Simulation summary

monoclinic TiZn5 (P2/m, #10) by DFT-PBEsol -> volume 14.2 Å³ per atom
orthorhombic BaMgPt2In (F222, #22) by SevenNet-0 (machine-learned potential) -> volume 24.0 Å³ per atom
monoclinic Ta6O (C2/m, #12) by r²SCAN+SOC -> volume 16.3 Å³ per atom
orthorhombic CoTeI (Pmmn, #59), at 1 gigapascals by rVV10 -> volume 26.1 Å³ per atom